First-principles data

DFT-PBEsol run on AgInSn (space group F-43m) finished: density of states within about 0.2 eV of the Fermi level = 0.370 states/eV per atom, mean Fermi velocity = 9.553 10⁵ m/s, elastic constant C11 = 53.09 GPa, elastic constant C12 = 57.56 GPa, elastic constant C44 = -6.14 GPa
DFT-HSE06 run on Rb2TaBr6 (space group Fm-3m) finished: density of states within about 0.2 eV of the Fermi level = 0.987 states/eV per atom
DFT-HSE06 run on Mg4Pt2GaSn (space group P-6m2), +0.5% uniaxial strain along [1-100] finished: density of states within about 0.2 eV of the Fermi level = 0.145 states/eV per atom
optPBE-vdW run on Zr4GaSi (space group I422), at 1.5 GPa finished: density of states within about 0.2 eV of the Fermi level = 0.773 states/eV per atom